First-principles data

Compound	Symmetry	System	Theory	Remark	Result	observed
SnGe	P6₃mc, hexagonal	(101̄0) surface, 7.5 Å film with H-terminated surfaces	DFT (PBEsol)	-	E_vac − E_VBM 4.5 eV	-
Hf₃Ge₂SiN₈	C2/m, monoclinic	-	SevenNet-l3i5 (machine-learned potential)	-	Debye temperature ΘD from the average sound velocity 425.7 K	-
SnZnHgSeS₃	P1, triclinic	-	PET-OMAD-S (machine-learned potential)	-	volume 25 A^3/atom	-
GeSb2Se2Te2	R3m	sheet, 1 layer	DFT (PBE)	doubtful	electron affinity (EA) 4.2 eV	-
PbSiGe₂	R3m, rhombohedral	(112̄0) surface, film 10.4 angstroms in thickness	DFT-LDA	doubtful: it includes the strain energy of another functional's geometry	surface energy per unit area 0.9 J/m^2	-
Sn₂TiHfS₈	C2/m, monoclinic	-	DFT (PBEsol)	-	mixing energy relative to TiSnS₄ and HfSnS₄ in the Imma structure 2.898 meV/atom	-
SnMg₂SiN₄	I4̄, tetragonal	(100) surface, film 9.4 angstroms in thickness	DFT (PBEsol)	-	electron affinity (EA) 5.1 eV	-
B2 YAg	-	(110) surface, film 10.1 angstroms in thickness	r2SCAN meta-GGA	-	surface energy per unit area 1.1 J/m^2	-
RuScP	P6̄2m, hexagonal	neutral vacant Sc site, periodic cell with 27 atoms	DFT (PBEsol)	-	avg. 1NN radial relaxation around the defect (+ outward, − inward) -0.011 Å; largest atomic shift in the host crystal 0.270 Å	-
Al₃P₂As	Imm2, orthorhombic	(010) surface, film 5.9 angstroms in thickness	HSE06@PBE	-	electron affinity (EA) 4.9 eV	-
P	Cmce, orthorhombic	S at a substitutional site, 1/24 substitution	PBE+D3(BJ)	-	lattice parameter a 3.297 Å; unit-cell parameter b 10.30 Å; c-axis length 4.146 Å; average distance from the dopant site to its 3 nearest neighbors 2.347 Å; ΔV/V (per-atom volumes) -0.435 %	-
Ga₂In₃P₄As	R3m, rhombohedral	(112̄0) surface, film 6.2 angstroms in thickness	DFT (PBE)	-	electron affinity (EA) 4.6 eV	-
Ni₂ZnO₄ spinel	-	-	DFT-LDA	-	volume 9 A^3/atom	-
1T-HfS₂	-	two-dimensional structure, 1L nanosheet	HSE06 hybrid DFT	-	electron affinity (EA) 4.9 eV	-
Si₃C₂Ge	I4̄m2, tetragonal	(100) surface, film 4.9 angstroms in thickness	DFT (PBE)	doubtful: it includes the strain energy of another functional's geometry	surface energy per unit area 1.4 J/m^2	-
GaTi₂	P6₃/mmc, hexagonal	(101̄0) surface, film 7.8 angstroms in thickness	DFT (PBEsol)	-	surface energy per unit area 2.3 J/m^2	-
NbZrCN	P4/mmm, tetragonal	-	DFT (PBE)	-	density of states N(E) averaged over approximately EF ± 0.4 eV 0.383 states/eV per atom	-
GeS	-	Al-for-Ge substitution in a sheet, 1/16 substitution	PBEsol+D3	-	work function 3.8 eV	-
Bi3SbTe6	Cm	sheet, 1 layer	PBE+D3(BJ)	-	average nearest-neighbor distance 3.056 Å; out-of-plane distance between the outermost atoms 7.562 Å; lattice parameter a 4.318 Å; unit-cell parameter b 7.498 Å	-
Ti₄N₄Cl₃Br	Fmm2, orthorhombic	-	PET-OMat-S+D3(BJ) (machine-learned potential)	without LO-TO splitting	maximum zone-center phonon frequency (no LO-TO splitting) 780 1/cm	-
reidite (ZrSiO4)	I41/a	Lu substituting for Zr, 1 in 4	DFT (PBEsol)	-	net spin magnetization integrated over the cell 0.964 μB; max. atomic spin moment ms 0.084 μB	-
high quartz (SiO₂)	-	-	HSE06@PBE	-	theoretical electronic band gap 7.4 eV	SiO2 (phase not stated): band gap = 8.8 eV
RuO2	P42/mnm	(100) surface, 11.2 Å film	AM05	-	work function 5.6 eV	RuO2 (P42/mnm): work function = 5 eV
beta-Sn	I41/amd	(110) surface, 16.5 Å film	DFT (PBEsol)	doubtful: the k-mesh, or the interpolation on it, may be too coarse	density of states N(E) averaged over approximately EF ± 0.2 eV 0.572 states/eV per atom	-